{"formula": "baddeleyite-type hafnium(IV) oxide", "case": "point defect Fᵢ, net spin 1 μB at charge 0 and 0 μB at charge -1, in a metastable form at charge -1", "xc": "r2SCAN", "remark": "from an extrapolated curve; such values missed their lab check", "reorganization energy in charge state 0, from the optimized geometry of charge state -1 [eV]": 1.25, "S (q = 0, from the q = -1 geometry)": 42}